{"compound": "K7SrY2B15O30", "space_group": "R32", "method": "DFT-r2SCAN", "VB1–VB2 splitting [eV]": 0.00}